DFT results

At the the learned potential PET-OMat, at its own relaxed structure and not DFT's level, VLaF7 (#14) shows a volume in a learned potential, at its own relaxed structure of 17.22 Å³ per atom.
At the the learned potential PET-MAD, at its own relaxed structure and not DFT's level, LaYMgO4 (C2/m) shows a volume in a learned potential, at its own relaxed structure of 14.82 Å³ per atom, a formation energy in a learned potential, at its own relaxed structures of -3.397 eV per atom and an energy above rivals in a learned potential, at its own relaxed structures of 164 meV per atom.